crystal & system & functional & remark & result \\
\hline
added Li atom in a-SiCN:H (H content 39 at.%) & in the +1 charge state, mean over the most stable site of each cell & r2SCAN meta-GGA & the glass is a bond-switching model & q_Bader(Li) 0.90 e; total spin moment of the cell 0 μ_B \\
α-GaN & Li in an interstitial position (Li(i)), charge +1, atom: Li with 3 N at 1.95 Å and 6 Ga at 2.32 to 2.40 Å, part of the defect & r2SCAN meta-GGA & - & ground-state Bader charge of Li 0.81 e \\